[r2SCAN+rVV10 shifted to the HSE06 gap] PbK2Cl4F2 [C2/m, no. 12]: refractive index n for 589 nm light polarised nearly normal to the b–c plane = 1.66, n(589 nm) at 8° from c = 1.83, b-axis refractive index at 589 nm = 1.84
[r2SCAN+rVV10 shifted to the HSE06 gap] InAg2CaCl8 [P2/m, no. 10]: b-axis refractive index at 589 nm = 2.02, n(589 nm) at 30° from c = 1.87, n(589 nm) at 34° from the a axis = 2.35